{"compound": "AsCu3S4", "space_group": "#121", "system": "Ni substitutional on Cu (NiCu) (site 1 of 2), 1 in 15", "method": "r²SCAN", "lattice parameter a [Å]": 5.259, "cell parameter along the c axis [Å]": 10.45, "average distance from the dopant site to its 4 nearest neighbors [Å]": 2.193, "change in cell volume per atom [%]": -0.314}
{"compound": "TiPd2", "space_group": "I4/mmm", "system": "Ge substituting for Pd, 1 in 18", "method": "GGA-PBEsol", "average DOS within approximately ±0.4 eV of the Fermi level [states/eV per atom]": 0.580}
{"compound": "O8Ti2VW (100) surface", "space_group": "#65", "system": "9.8 Å film", "method": "GGA-PBEsol", "remark": "not the ground state", "γ_surf [J/m²]": 0.94}
{"compound": "AgAs2AuCa2", "space_group": "#187", "method": "PET-MAD-S 1.6 (machine-learned potential)", "heat of formation [eV atom⁻¹]": -0.92}
{"compound": "Al3HfScZr", "space_group": "#44", "method": "OFR2", "remark": "doubtful: it includes the strain energy of another functional's geometry", "excess enthalpy over a mechanical mixture of Imma ScZr2Al3 and Imma ScHf2Al3 [meV per atom]": -0.200}
{"compound": "TiW6", "space_group": "#166", "system": "Sc substitutional on Ti (ScTi), 1 in 4", "method": "HSE", "substitution energy [eV]": 1.33}
{"compound": "YSc2AlN4", "space_group": "R-3m", "system": "neutral Sc-on-Y antisite, 32-atom cell", "method": "ωB97X", "computed width of the largest electronic gap close to E_F [eV]": 5.726, "computed electronic gap between occupied and empty levels [eV]": 5.726}
{"compound": "O2S2SnSr2", "space_group": "#12", "system": "Br substitutional on S (BrS), 1 in 8", "method": "HSE", "computed width of the largest electronic gap close to E_F [eV]": 2.963, "computed electronic gap between occupied and empty levels [eV]": 0.000}
{"compound": "Co2Fe3Ga", "space_group": "#12", "method": "MACE-MPA-0 (machine-learned potential)", "Debye temperature from elastic constants [K]": 446.4}
{"compound": "AgSn5Sb4", "space_group": "I4/mmm", "method": "PET-MAD-S 1.6 (machine-learned potential)", "VRH shear modulus G [GPa]": 17.56, "Young's modulus (Voigt–Reuss–Hill average) [GPa]": 47.77, "single-crystal elastic constant C11 [GPa]": 90.87, "single-crystal elastic constant C12 [GPa]": 53.92, "single-crystal elastic constant C13 [GPa]": 23.08, "single-crystal elastic constant C33 [GPa]": 131.5}
{"compound": "AsPd5Pt", "space_group": "#123", "system": "Si substitutional on As (SiAs), 1 in 4", "method": "r²SCAN", "substitution energy [eV]": -0.93}
{"compound": "FeNi6", "space_group": "#139", "method": "PBEsol+DMFT", "largest screened d-shell local moment in the paramagnetic phase [Bohr magnetons]": 2.189, "largest instantaneous d-electron local moment [Bohr magnetons]": 2.586}
{"compound": "Hf3S4Se6Zr2", "space_group": "#8", "system": "two-dimensional structure, 2 layers", "method": "r²SCAN+D3(BJ)+SOC", "computed energy gap [eV]": 0.82}
{"compound": "As2BaMnO8 (100) surface", "space_group": "#12", "system": "8.1 Å film", "method": "MGGAC", "remark": "not the ground state", "magnetic moment [μ_B/atom]": 0.25}
{"compound": "Ga2Pt2ScSr (10-10) surface", "space_group": "#164", "system": "11.4 Å film", "method": "GGA-PBEsol", "WF [eV]": 4.22}
{"compound": "Cu2LaLuO2Se2", "space_group": "#99", "system": "Cl substitutional on O (ClO), 1 in 8", "method": "SevenNet-l3i5 (machine-learned potential)", "substitution energy [eV]": 3.56}